With r²SCAN+rVV10, we obtain for Sr6AsN2I3 (C2/m) an energy separation ΔE to the next valence band of 0.00 eV.
With r²SCAN, we obtain for CaAg4F6 (P1, No. 1) an energy separation ΔE to the next valence band of 0.06 eV.
Calculations on CoGaSe3 (Pnma, No. 62) with r²SCAN yield an energy separation ΔE to the next valence band of 0.00 eV.
With r²SCAN, we obtain for ZnInAlO4 (Cmcm, No. 63) an energy separation ΔE to the next valence band of 0.25 eV.
With r²SCAN+rVV10, we obtain for Tl2SmP2S7 (C2/c) an energy separation ΔE to the next valence band of 0.00 eV.
With r²SCAN+rVV10, we obtain for C26H28N6 (P-1, No. 2) an energy separation ΔE to the next valence band of 0.03 eV.
Calculations on SrCd(OH)2Cl2 (P3m1, No. 156) with r²SCAN+rVV10 yield an energy separation ΔE to the next valence band of 0.08 eV.
With r²SCAN+rVV10, we obtain for C9H12N4O (P-1) an energy separation ΔE to the next valence band of 0.15 eV.